Computed values

Within DFT (r2SCAN), C26H12Br4FeO2S12 (C2/c, monoclinic) (ε_biax = -1% in the (001) plane) is found to have a density of states within about 0.4 eV of the Fermi level of 0.096 states/eV per atom, a spin polarisation near the Fermi level of -28.81 % and a largest spin moment on one atom of 3.841 μB.